Computed values

crystal & system & theory & remark & quadrupole coupling C_Q of ¹⁷O [MHz] \\
\hline
a-InGaZnO$_4$ obtained at a quenching rate of 3 K ps⁻¹ & O atom (bonded to 3 In and 1 Zn; to 3 In without the defect; 3.69 Å from the defect) at an O vacancy holding one H (charge -1; as H on metal; the missing O was bonded to 1 In, 1 Ga and 2 Zn; nearest metals Zn at 1.6 Å, Zn at 1.9 Å, Ga at 2.2 Å, In at 2.6 Å and Ga at 3.0 Å) & HSE06 on r2SCAN geometries & such values missed their lab check; a learned potential made the glass; metals trap two of the electrons, and in HSE06 such forms are almost never as stable as charge +1 & 2.22 \\